DFT results

amorphous InGaZnO$_4$ (a-InGaZnO$_4$), O atom (bonded to 1 Ga and 3 Zn; 2.59 Å from the defect) at an O vacancy (charge +2; the missing O was bonded to 2 Ga and 1 Zn; nearest metals Ga at 1.6 Å, Zn at 1.9 Å, Zn at 2.5 Å, Ga at 2.8 Å and Zn at 3.1 Å); LAK on r2SCAN geometries (remark: such values missed their lab check; a learned potential made the glass; includes a lasting rearrangement of the glass); ¹⁷O NMR quadrupolar coupling parameter C_Q 1.83 MHz
Al (aluminum) [Fm$\bar{3}$m], free-standing 1.28 nm diameter [110] nanowire, 23 atoms per repeat; r²SCAN; g(E$_F$), electronic density of states per atom at the Fermi level 0.482 states/(eV atom)
vapor-phase ligand metathesis of WF$_6$ with SiH$_2$Cl$_2$ giving WClF$_5$ and SiH$_2$ClF; ωB97M-V//ωB97X-D3(BJ) (remark: not checked against measurements); ΔH$_{rxn}$ at 298 K -1.9 kJ mol⁻¹; Gibbs free energy of the products relative to the reactants at 100 °C and 1 bar -9.0 kJ mol⁻¹; Gibbs free energy of the products relative to the reactants at 200 °C and 1 bar -10.8 kJ mol⁻¹; Gibbs free energy of the products relative to the reactants at 300 °C and 1 bar -12.6 kJ mol⁻¹; Gibbs free energy of the products relative to the reactants at 400 °C and 1 bar -14.4 kJ mol⁻¹
the gas-phase reaction BH3 → BH + H2; PBE0-D3(BJ)//ωB97M-V (remark: not checked against measurements; the saddle lies below the separated products); enthalpy of activation at 298 K (one step) 360.3 kJ mol⁻¹
HfI$_4$/hydroxylated α-Al$_2$O$_3$(0001), bridging OH density 15.3 nm⁻², coverage 0.73 per nm², intact; r2SCAN+rVV10; shortest Hf(adsorbate)-O(surface) bond length 2.21 Å; shortest donor-H-to-acceptor distance in O-H···I hydrogen bonds from the surface 2.42 Å; largest adsorption-induced change in Hf-I bond length 0.301 Å
Ru/Si-terminated CsCl-type RuSi(110) with one Ru atom replaced by Ni at a depth of 4.2 Å; r2SCAN+rVV10 on rescaled rev-vdW-DF2 geometries (remark: the same calculation in rev-vdW-DF2 missed its lab check on pure metals); substitutional defect formation energy E$_f$ (μ_Ni from ferromagnetic bulk Ni, μ_Ru from bulk Ru) 1.28 eV
pristine Cu(111), reaction CHO2* + H2O → HCOOH + OH* at a full inhibitor layer of HCOOH (bound by HCOOH → CHO2* + ½ H2; 6.7 per nm²), 1.48 nm² cell, gas at 10 Pa; transition-state theory on optB88-vdW//r2SCAN+rVV10 (remark: r2SCAN+rVV10 missed its lab check on layers' densities and losses; includes a rearrangement of the surface); log₁₀ of the net reaction rate per surface site (s⁻¹) at 150 °C, side reactions ignored 2.9; log₁₀ of the net reaction rate per surface site (s⁻¹) at 250 °C, side reactions ignored 2.8; log₁₀ of the net reaction rate per surface site (s⁻¹) at 350 °C, side reactions ignored 2.5; log₁₀ of the net reaction rate per surface site (s⁻¹) at 450 °C, side reactions ignored 2.3
M-phase (P21/c) HfO$_2$ (111) film with 5 layers of metal ions and vacuum on both sides, with 4 H2O taken up on each face per 49 Å² cell; LDA on r2SCAN+rVV10 geometries (remark: the same calculation in r2SCAN+rVV10 missed its lab check); E$_{surf}$ (mean of both faces, relative to the crystal and free H2O at 0 K) -0.5 J/m²; E$_{ads}$ per H$_2$O on the clean slab (negative if exothermic) -1.651 eV
H-covered GaP(001)-2×2, reaction InCH3(g) + H* → InH(CH3)* (insertion in a surface bond) at a surface P atom, one H on each dimer, 1.18 nm² cell; transition-state theory on HSE06-D3(BJ)//r2SCAN+rVV10 (remark: not checked against measurements); log10 r (r in s⁻¹ per free site), from the gas phase at 1 Torr and 400 °C 3.4; log10 r (r in s⁻¹ per free site), from the gas phase at 1 Torr and 550 °C 3.3; log10 r (r in s⁻¹ per free site), from the gas phase at 1 Torr and 700 °C 3.3; log10[k(400 °C)/s⁻¹], starting from the adsorbed state 8.5; log10[k(550 °C)/s⁻¹], starting from the adsorbed state 9.3; log10[k(700 °C)/s⁻¹], starting from the adsorbed state 9.9
cyclo[C(CH3)(O)CHCHCHCHCH] adsorbed on Mo(110); rev-vdW-DF2 (remark: this method missed its lab check); E$_f$ [CH$_4$(g)/H$_2$O(g)/H$_2$(g) reference] 4.26 eV
monoclinic zirconium dioxide [P2$_1$/c], interstitial C atom, charge +1, spin 1/2, about C1 symmetry, nucleus: Zr with 7 O at 2.04 to 2.26 Å, 3.02 Å from the atom with the most spin; r2SCAN on HSE06 geometries (remark: this charge is never the stable one); ⁹¹Zr quadrupole coupling constant C$_Q$ -15.6 MHz; site spin magnetisation (Voronoi-cell integration) 0.018 electrons
adsorbed MoCl$_5$ on Si-terminated Mo$_3$Si(110) carrying 5.2 pre-adsorbed I per nm², 1.35 nm² cell; optB88-vdW//rev-vdW-DF2 (remark: the same calculation in rev-vdW-DF2 missed its lab check on clean surfaces; an adsorbed state may be short-lived; it may split as it lands; it binds differently on the clean surface); adsorption energy relative to that on the clean surface (positive = destabilized) 1.78 eV
a-In–Ga–Zn–O with cation ratio In:Ga:Zn = 1:1:2, Zn atom (neighbours O at 1.89, 1.89 and 1.98 Å; nearest metal Zn at 2.65 Å; 4.63 Å from the defect) at an O vacancy holding one H (charge 0; as H on metal; the missing O was bonded to 1 In, 1 Ga and 2 Zn; nearest metals Zn at 1.9 Å, Ga at 2.0 Å, In at 2.1 Å, Zn at 2.3 Å and Zn at 3.4 Å); HSE06 on r2SCAN geometries (remark: not checked against measurements; a learned potential made the glass; it may ionize in a larger cell; the isotropic part lacks core polarization; this form is never the stable one in HSE06); a$_{iso}$(⁶⁷Zn) 79.1 MHz; smallest-magnitude principal value of the ⁶⁷Zn hyperfine tensor 71.9 MHz; zinc-67 principal hyperfine parameter A of intermediate magnitude 72.9 MHz; largest-magnitude principal component of the zinc-67 hyperfine interaction 92.5 MHz
gas-phase dissociation Zr(NH2)2(NMe2)2 → Zr(NH2)(NMe2)2 + NH2; PBE0-D3(BJ)//ωB97X-D3(BJ) (remark: not checked against measurements); bond strength (BDE, 0 K) 4.09 eV
the transition state of the gas-phase ligand exchange SiH2I2 + BH3 → SiH3I + BH2I, singlet path; ωB97X-D3(BJ); magnitude of the imaginary vibrational frequency 185 cm^-1; length of the additional Si-B bond between the two reactants 2.30 Å; Mayer bond order for the additional inter-reactant Si-B bond 0.32; total Hirshfeld charge of the reactant 1 fragment 0.14 e
wurtzite aluminum nitride, Pt substituting for Al, charge -3, atom: N with 3 Al at 1.78 to 1.82 Å and 1 Pt at 2.10 Å, 2.1 Å from the defect; r²SCAN; N Bader charge q (ground state) -2.10 e; change in N Bader charge relative to the perfect crystal 0.30 e
a-InZnO (In:Zn = 2:1), In atom (bonded to 6 O at 2.11 to 2.34 Å), defect-free, quenched sample 1; LAK on r2SCAN geometries (remark: such values missed their lab check, which had only other elements; a learned potential made the glass); ¹¹⁵In C_Q 191 MHz
H-terminated Si(110) (one H per top-layer Si atom), O atom (in C5H9O2; bonded to C, and to Si of the surface; accepting an H bond from O) of reacted acetylacetone (enol) (turned into C5H9O2 (with H from the slab, on Si)), coverage 0.80 per nm²; HSE06 ΔSCF on r2SCAN+rVV10 geometries (remark: other products may be lower); O 1s core-electron binding energy (CEBE) from the adsorbate-free substrate's vacuum level on a scale anchored to one measured line 536.15 eV
O vacancy with added H near the amorphous Al$_2$O$_3$/amorphous InGaZn$_4$O$_7$ interface, 0.1 Å into the amorphous Al2O3 from interface 1; HSE (remark: one site in one model; a metastable level; the glass itself may hold the carrier; the passivant doesn't stay bonded at the defect; includes a wider rearrangement of the stack; its depth differs with its charge; this method missed its lab check); defect level (+2/+1) above E$_V$ of a-InGaZn$_4$O$_7$ 0.41 eV
CH$_3$CH$_2$CH$_2$ adsorbed on the Si-terminated (112) surface of tetragonal MoSi$_2$; optB88-vdW//rev-vdW-DF2 (remark: the same calculation in rev-vdW-DF2 missed its lab check); formation energy referenced to gas-phase CH$_4$ and H$_2$ 0.73 eV
dissociation of adsorbed C$_2$H$_2$ into adsorbed CHC and H on Ru(10$\bar{1}$5); harmonic transition-state theory on RPBE//rev-vdW-DF2; 200 °C forward rate constant, log10(k/s⁻¹) 12.4; 300 °C forward rate constant, log10(k/s⁻¹) 12.6; 400 °C forward rate constant, log10(k/s⁻¹) 12.7; log10 of the reverse reaction rate per site in s⁻¹ at unit coverages and 300 °C 6.9; log10 of the reaction probability per incident gas molecule at 300 °C 0.0
OH⁻-induced splitting of the B–O bond in the borosilicate glass model B(OH)$_2$-OSi(OH)$_3$ under aqueous conditions, 3 further explicit waters, etchant at 1 mol/L, associative path; PBE0-D3(BJ)/SMD//B3LYP-D4 (remark: this method missed its lab check); activation free energy at 25 °C (largest rise from the reactants or any earlier minimum) 46.6 kJ mol⁻¹; log10 of the pseudo-first-order Eyring rate constant per bond in s⁻¹ at 25 °C and 1 mol/L etchant 4.6
Si$_2$CN$_4$ (silicon carbodiimide nitride) [Aea2], Gd substituting for Si, with the pure elements as reservoirs; HSE (remark: the guest's 4f shell is frozen; not checked against measurements); energy of defect formation with the Fermi level at the gap centre 0.47 eV; defect charge state q (E$_F$ at midgap) -1 e; charge-state +3 formation energy (E$_F$ at the VB maximum) 1.43 eV; charge-state 0 formation energy (E$_F$ at the VB maximum) 2.51 eV; charge-state -1 formation energy (E$_F$ at the VB maximum) 3.38 eV
amorphous In-Ga oxide (In:Ga = 1:2), Ga atom (bonded to 5 O; 3.11 Å from the defect) at interstitial H (charge -1; as H on metal; nearest metals Ga at 1.5 Å, In at 3.0 Å, In at 3.0 Å, Ga at 3.1 Å and Ga at 3.2 Å); r²SCAN (remark: such values missed their lab check; a learned potential made the glass; usually not the lowest form at this charge); quadrupole interaction constant C_Q of the ⁷¹Ga nucleus 17.8 MHz; η$_Q$ 0.86